First-principles data

NbSeTe [P3m1], -3.6% biaxial strain in the (0001) plane / DFT-r2SCAN (remark: doubtful: it includes the strain energy of another functional's geometry) / strain energy: 62.30 meV/atom
GeTiO4 [P-421m], +1.6% biaxial strain in the (001) plane, other dimensions held / rigid-ion Morse (force field) / strain energy: 8.286 meV/atom / mean in-plane normal stress in the tension-positive convention: 7.939 GPa
orthorhombic GaAlNP [Pmm2, No. 25], +1% uniaxial strain along [100] / MACE-MPA-0 (machine-learned potential) / strain energy: 0.565 meV/atom / stress along the uniaxial loading direction (positive for tension): 1.181 GPa
tetragonal AgY2Ge2 [P4/mbm, No. 127], +2% biaxial strain in the (100) plane / PET-OMAD-S (machine-learned potential) / strain energy: 5.727 meV/atom / mean in-plane normal stress in the tension-positive convention: 2.169 GPa
CdHgTe2 [R3m], -1% uniaxial strain along [1-100] / DFT (LDA) / strain energy: 0.416 meV/atom / stress along the uniaxial loading direction (positive for tension): -0.402 GPa
KLaNb2O6 [P4/mmm], +0.5% biaxial strain in the (100) plane / MACE-MPA-0 (machine-learned potential) / strain energy: 0.740 meV/atom / mean in-plane normal stress in the tension-positive convention: 1.737 GPa
monoclinic ordered Ge1.5Si1.5N4 [Pm, No. 6], +1.5% biaxial strain in the (001) plane / DFT-r2SCAN (remark: doubtful) / strain energy: 6.291 meV/atom
monoclinic ordered GeS0.25Se0.75 [Pm, No. 6], +1% uniaxial strain along [100] / rev-vdW-DF2 / strain energy: 0.139 meV/atom / stress along the uniaxial loading direction (positive for tension): 0.201 GPa
ordered W0.5Mo0.5Se2, nanosheet, -1.6% biaxial strain in its plane / PET-OMat-S (machine-learned potential) / strain energy: 6.727 meV/atom / mean normal membrane stress (tension positive): -2.177 N/m
monoclinic Cs3La3Si2I4 [Cc, No. 9], +0.5% biaxial strain in the (001) plane / DFT-PBE / strain energy: 0.208 meV/atom / mean in-plane normal stress in the tension-positive convention: 0.143 GPa
SnSi4C5 [I-4m2], -0.75% biaxial strain in the (001) plane / DFT-PBE / strain energy: 1.571 meV/atom / mean in-plane normal stress in the tension-positive convention: -2.870 GPa
monoclinic ordered GeSe0.75Te0.25 [Pm, No. 6], -2.4% biaxial strain in the (001) plane / DFT (LDA) (remark: doubtful: it relaxed to a cell whose proportions differ from the given one's by over 8%) / strain energy: 9.122 meV/atom / mean in-plane normal stress in the tension-positive convention: -2.678 GPa
orthorhombic Ta3Ru2Rh2Co5 [Pmm2, No. 25], +3% biaxial strain in the (001) plane / MACE-MPA-0 (machine-learned potential) / strain energy: 20.79 meV/atom / mean in-plane normal stress in the tension-positive convention: 7.377 GPa
orthorhombic GeSi2O6 [C222, No. 21], +2% biaxial strain in the (010) plane / rigid-ion Morse (force field) / strain energy: 6.672 meV/atom / mean in-plane normal stress in the tension-positive convention: 3.581 GPa
tetragonal ordered SnS0.5Se0.5 [P4/mmm, No. 123], +0.8% uniaxial strain along [100] / SevenNet-0 (machine-learned potential) / strain energy: 0.185 meV/atom / stress along the uniaxial loading direction (positive for tension): 0.286 GPa
Mg2Cd2SSeTe2 [Pmm2], -0.5% biaxial strain in the (001) plane / DFT-PBE / strain energy: 0.241 meV/atom / mean in-plane normal stress in the tension-positive convention: -0.212 GPa